Calculated properties

HSE06 on r2SCAN geometries run on GaN (P6_3mc, no. 186), I1-type BSF on (0001), compressed by 3% perpendicular to the plane, with the work term for that constant stress included (remark: not checked against measurements) finished: planar fault energy = 45.0 mJ/m²
transition-state theory with Eckart tunneling on r2SCAN-D4//ωB97X-D3(BJ) run on the gas-phase abstraction Ga(C2H5)3 + OH → Ga(C2H4)(C2H5)2 + H2O (remark: in ωB97M-V at 300 °C it's limited by collisions, so only an upper bound; overstated, as the saddle lies below the reactants) finished: log10 k at 100 °C (high-pressure limit, k in cm³ molecule⁻¹ s⁻¹) = -9.2, log10 k at 200 °C (high-pressure limit, k in cm³ molecule⁻¹ s⁻¹) = -9.2, log10 k at 300 °C (high-pressure limit, k in cm³ molecule⁻¹ s⁻¹) = -9.2, log10 k at 400 °C (high-pressure limit, k in cm³ molecule⁻¹ s⁻¹) = -9.1
scalar-relativistic r2SCAN run on Ga + Ga system (two neutral atoms in free space), lowest electronic state found, unrestricted calculation finished: ⟨S²⟩ at 1.2 Å = 2.01, ⟨S²⟩ at 1.3 Å = 2.01, ⟨S²⟩ at 1.4 Å = 2.01, ⟨S²⟩ at 1.5 Å = 2.01, ⟨S²⟩ at 1.6 Å = 2.01, ⟨S²⟩ at 1.8 Å = 2.01
scalar-relativistic MP2 run on an isolated pair of neutral Cr and Bi atoms, lowest electronic state found, spin-unrestricted (remark: less sure, as one determinant describes the pair poorly; unlike r2SCAN's) finished: net number of unpaired electrons at 1.2 Å = 1